Calculated properties

hybrid DFT (HSE06) run on wurtzite GaN, Sc-B pair (Sc_{Ga}–B_{Ga}), charge +1, spin 1/2, about Cs symmetry, nucleus: Ga with 4 N at 1.94 to 1.95 Å, 3.49 Å from the atom with the most spin (remark: the isotropic part lacks core polarization) finished: principal ⁶⁹Ga hyperfine value (smallest in size) = -8.08 MHz, principal ⁶⁹Ga hyperfine value (middle in size) = -9.30 MHz, principal ⁶⁹Ga hyperfine value (largest in size) = -9.65 MHz